{"formula": "near-interfacial V_O defect containing 2 added F atoms, a-ZrO₂ on a-SiO₂", "case": "0.3 Å from interface 1 on the amorphous ZrO₂ side", "xc": "DFT (r2SCAN)", "remark": "one site in one model; shallow levels aren't counted", "stable charge state across the a-ZrO₂ band gap [e]": 0.00}